DFT results

According to r2SCAN+rVV10, Bi₄La₈SbTe₃ [R3̄m] has an average Bader volume of La of 25.0 Å^3, an average Bader volume of Bi of 46.3 Å^3, an average Bader volume of Sb of 45.5 Å^3 and an average Bader volume of Te of 44.1 Å^3.
According to r2SCAN meta-GGA, WMg₂Na₂O₆ [C2/m] has an average Bader volume of Na of 8.2 Å^3, an average Bader volume of Mg of 4.6 Å^3, an average Bader volume of W of 8.5 Å^3 and an average Bader volume of O of 15.7 Å^3.
According to r2SCAN meta-GGA, TlCu2TaS4 [Ama2] has an average Bader volume of Tl of 33.1 Å^3, an average Bader volume of Cu of 13.6 Å^3, an average Bader volume of Ta of 13.6 Å^3 and an average Bader volume of S of 28.6 Å^3.
At the r2SCAN meta-GGA level, Pd₂AsSe₃ [C2/m] shows an average Bader volume of Pd of 16.8 Å^3, an average Bader volume of As of 19.9 Å^3 and an average Bader volume of Se of 21.9 Å^3.
At the r2SCAN meta-GGA level, PmCeS₃ [Pnma] shows an average Bader volume of Ce of 19.7 Å^3, an average Bader volume of Pm of 18.2 Å^3 and an average Bader volume of S of 27.1 Å^3.
According to r2SCAN meta-GGA, Sn₂TiSc₃C₂ [P3m1] has an average Bader volume of Sc of 10.8 Å^3, an average Bader volume of Ti of 10.3 Å^3, an average Bader volume of Sn of 30.9 Å^3 and an average Bader volume of C of 16.9 Å^3.
At the r2SCAN+rVV10 level, Sn₃ZnCs₂Se₈ [P2₁2₁2₁] shows an average Bader volume of Cs of 40.1 Å^3, an average Bader volume of Zn of 14.9 Å^3, an average Bader volume of Sn of 20.5 Å^3 and an average Bader volume of Se of 37.1 Å^3.
At the r2SCAN+rVV10 level, C₁₀H₁₂Cl₂N₂ [P2₁/c] shows an average Bader volume of C of 10.6 Å^3, an average Bader volume of H of 4.6 Å^3, an average Bader volume of N of 12.6 Å^3 and an average Bader volume of Cl of 33.9 Å^3.